When C2I4O2Pt2 (C2/c) is calculated with TASK, the calculated band gap is 2.11 eV. We ran MS0 on Si5GeSn4 (R3m) and found that its calculated band gap is 0.27 eV. We ran RS-DDH on TcRb3O4 (I-42m) (uniaxial strain ε = +1% along [100]) and found that its calculated band gap is 3.38 eV. As measured, HgS (P3221) has a band gap of 2.0 eV (red form). When cinnabar (mercuric sulfide) is calculated with DFT (LDA), the calculated band gap is 1.29 eV. When C14H24Si2 (C2/m) (at 1.5 GPa) is calculated with HISS, the calculated band gap is 5.91 eV. We ran DD-PBE0 on NaLi3Nb4O12 (Im-3m) and found that its calculated band gap is 3.02 eV. When C3H5N5 (P21/c) (at 1 GPa) is calculated with HSE06+D3(BJ), the calculated band gap is 4.97 eV. We ran DFT-HSE06 on Ti4MgCaO10 (Amm2) (uniaxial strain ε = +0.5% along [001]) and found that its calculated band gap is 4.65 eV. When Cd3MgS2Se2 (R3m) (+1% equibiaxial strain in (0001)) is calculated with TPSSh, the calculated band gap is 0.94 eV. We ran rev-vdW-DF2 on PdGeO3 (C2/m) and found that its calculated band gap is 0.58 eV. We ran LAK on potassium hexafluoroplatinate (K2PtF6) (P-3m1) and found that its calculated band gap is 3.14 eV. We ran PBEsol+SOC on Pt2Co (Immm) (parallel magnetic moments) and found that its calculated band gap is 0.00 eV. When Cu2Al2Rh (P4/m) (-1% equibiaxial strain in (001)) is calculated with mBEEF (remark: doubtful: it relaxed to a cell whose proportions differ from the given one's by over 8%), the calculated band gap is 0.00 eV. When Ga4AlPAs4 (R3m) is calculated with LAK, the calculated band gap is 1.74 eV. We ran DFT-PBEsol on VTiO4 (P-421m) and found that its calculated band gap is 0.00 eV. We ran DFT-HSE06 on Cd6S4SeTe (P3m1) and found that its calculated band gap is 0.77 eV.